DFT results

| crystal | case | method | remark | energy relative to the bulk rutile (P42/mnm) phase [meV per cation] |
|---|---|---|---|---|
| freestanding rutile-type TiO<sub>2</sub> (P42/mnm) nanosheet with (001) faces and a thickness of 16 cation layers | unpassivated | one-shot HSE06 on r2SCAN+rVV10 orbitals and geometries | not checked against measurements; these methods wrongly put other TiO2 phases below rutile | 221.1 |